According to MACE-MPA-0+D3(BJ) (machine-learned potential), Ga2TeSe (space group P3m1, no. 156) (P3m1-type order, 0% pairs of dissimilar atoms) has an energy relative to the P-6m2 order with 33% unlike pairs of 12.95 meV/atom. At the TM level, In2TeSe (space group P3m1) (P3m1 order with 0% unlike pairs) (remark: doubtful: it includes the strain energy of another functional's geometry) shows an energy relative to the P-6m2 order with 33% unlike pairs of 0.084 meV/atom.